formula; symmetry; case; functional; remark; formation energy with the Fermi level at midgap [eV]; most stable charge state with the Fermi level at midgap [e]; defect formation energy at the valence band maximum (q = +1) [eV]
galena (PbS); Fm-3m, No. 225; Y_Pb center, with the pure elements as reservoirs; HSE06 hybrid DFT; "a hybrid suits this metal reservoir poorly; not checked against measurements"; -4.44; 1; -4.84